At the PBE+D3(BJ) level, the neutral oxygen interstitial (Oᵢ) in 2H-NbSe₂ in P6₃/mmc, no. 194 (24-atom supercell) shows a density of states within about 0.4 eV of the Fermi energy of 0.530 states/eV per atom.

According to DFT (PBE), AlGa₃N₃As in P3m1, no. 156 has a density of states within about 0.4 eV of the Fermi energy of 0.127 states/eV per atom.

According to DFT (PBE), a (110)-oriented cubic K₂SiF₆ surface in Fm3̄m, no. 225 (11.4 Å slab) has a VBM depth below vacuum of 8.24 eV.

According to SevenNet-l3i5 (machine-learned potential), SiGe in I4̄m2, no. 119 has an atomic volume of 22.0 Å³/atom.

When Bi2O2Se (I4/mmm) is measured, the ionisation energy is 5.1 eV (n-type, valence band level). At the PBE+D3(BJ) level, a (101)-oriented Bi₂O₂Se surface in I4/mmm, no. 139 (11.1 Å slab) shows a VBM depth below vacuum of 4.59 eV.

According to r2SCAN meta-GGA, a (001)-oriented VHfO₄ surface in P2₁, no. 4 (14.9 Å slab) has a work function Φ of 2.90 eV.

At the r2SCAN meta-GGA level, a (110)-oriented CuPd₂Li surface in Fm3̄m, no. 225 (4.2 Å slab) shows a work function Φ of 4.33 eV.

According to r2SCAN meta-GGA, hafnium replacing zirconium (Hf_{Zr}) (site 2 of 3) in Sn₆GaAlZr₁₀ in P3̄1m, no. 162 (10% Hf doping) has a unit cell dimension a of 8.691 Å, a length of lattice vector c of 5.888 Å, an average nearest-neighbor distance at the 8-coordinate dopant site of 3.028 Å and a volumetric strain based on volume per atom of -0.409 %.

At the DFT (PBE) level, Pd₅MgP in P4/mmm, no. 123 (remark: doubtful) shows a density of states within about 0.4 eV of the Fermi energy of 0.332 states/eV per atom.

According to DFT (PBE), a (112̄0)-oriented MoN surface in P6₃/mmc, no. 194 (5.7 Å slab) has a density of states within about 0.2 eV of the Fermi energy of 0.599 states/eV per atom.

According to DFT-LDA, Si substituting for Sn in SnGeO4 in Pmn21 (1 in 4) has a calculated widest DOS gap near the Fermi level EF of 1.093 eV and a calculated energy gap between occupied and unoccupied states of 1.093 eV.

According to SevenNet-0 (machine-learned potential), a neutral hafnium monovacancy (V_{Hf}) in ZrHfO₄ in P4̄m2, no. 115 (24-atom supercell, referenced to the pure elements) has a formation energy of 15.77 eV.

According to DFT (PBEsol), a (010)-oriented NbTa surface in Cmmm, no. 65 (9.3 Å slab) has a work function Φ of 4.77 eV.

At the PET-MAD-S 1.6 (machine-learned potential) level, Br substituting for S in TaMoSSe3 in P3m1 (1 in 4) (remark: doubtful: it includes the strain energy of another functional's geometry) shows a substitution energy of 0.87 eV.

At the MACE-MPA-0 (machine-learned potential) level, Co₃TiHfGeSi₃ in Pm, no. 6 (remark: doubtful: it relaxed to a cell whose proportions differ from the given one's by over 8%) shows a formation energy per atom of -0.49 eV per atom.

According to PBE+D3(BJ), a two-dimensional structure of Mo₂S₃Se in P2₁/m, no. 11 (layer count 1) has a mean NN distance of 2.421 Å, a vertical height h between the lowest and highest atoms of 3.292 Å, a unit cell dimension a of 3.184 Å and a unit cell dimension b of 5.509 Å.

At the rSCAN level, a neutral silicon monovacancy (V_{Si}) (site 1 of 2) in WSiC₂ in P3m1, no. 156 (32-atom supercell) shows a density of states within about 0.4 eV of the Fermi energy of 0.366 states/eV per atom.

At the r2SCAN+rVV10 level, a neutral germanium antisite on the nickel site (Ge_{Ni}) (next to 2 Co, 2 Ge, 2 Ni and 4 Si) in Ni₃CoGeSi₃ in Pm, no. 6 (32-atom supercell, referenced to the pure elements) (remark: doubtful: it includes the strain energy of another functional's geometry) shows a formation energy of 3.02 eV.

According to DFT (PBEsol), the (11-20) surface of ZrSiC2 in P3m1 (8.3 Å film) has a mean NN distance of 1.965 Å, a slab thickness between the outermost nuclei of 6.634 Å and a closest atom–atom distance of 1.772 Å.

At the HSE06 hybrid DFT level, S substituting for Cl in a sheet of V2Cl3Br3 (8.33% S) shows a total spin magnetic moment of the cell of 15 μB and a maximum atom-resolved spin moment of 1.929 μB.

At the MACE-MPA-0+D3(BJ) (machine-learned potential) level, P₂TaNbO₈ in Immm, no. 71 shows an atomic volume of 10.0 Å³/atom.

At the PET-OMAD-S (machine-learned potential) level, a (112̄0)-oriented Ba₂OS surface in P3m1, no. 156 (4.6 Å slab) shows a specific surface energy of 0.24 J/m2.

At the HSEsol level, cadmium replacing lead (Cd_{Pb}) in antiperovskite PbCa₃O in Pm3̄m, no. 221 (1 in every 8 substituted) shows a maximum atom-resolved spin moment of 0.000 μB.

As measured, MnB2 (P6/mmm) has an ordered moment of 2.6 μB (for Mn, 77 K). According to DFT (PBEsol), MnB2 in P6/mmm has a density of states within about 0.4 eV of the Fermi energy of 0.261 states/eV per atom and a maximum atom-resolved spin moment of 2.117 μB.

At the PET-OMat-S+D3(BJ) (machine-learned potential) level, GeSi3O8 in Immm shows an atomic volume of 8.3 Å³/atom.

According to DFT (PBEsol), phosphorus replacing carbon (P_{C}) (site 6 of 6) in MoSi₅C₆ in Cm, no. 8 (1 in every 18 substituted) has a density of states within about 0.4 eV of the Fermi energy of 0.159 states/eV per atom.

At the PBE+D3(BJ) level, TeS2 in C2 shows a calculated band gap of 0.94 eV.

At the DFT-LDA level, a (101̄0)-oriented L1₁-ordered CuPt surface (4.7 Å slab) shows a density of states within about 0.2 eV of the Fermi energy of 0.861 states/eV per atom.

According to DFT (PBEsol), a neutral rhenium antisite on the hafnium site (Re_{Hf}) in Re₂Hf in P6₃/mmc, no. 194 (36-atom simulation cell, Re-rich chemical potentials) has a formation energy of 1.36 eV.

According to HSE06@PBE, Ge₂Sb₄SeTe₇ in Cm, no. 8 (remark: doubtful: the step to a band edge, which was taken from another method's bands, may not hold here) has a calculated Eg (direct) of 0.369 eV.

According to DFT (PBEsol), Hf₈C₅ in R3̄m, no. 166 has a unit cell dimension a of 6.507 Å and a length of lattice vector c of 15.87 Å.

According to DFT (PBEsol), a (001)-oriented film of ThGe₂ (film thickness ~10 Å) has a calculated band gap of 0.00 eV.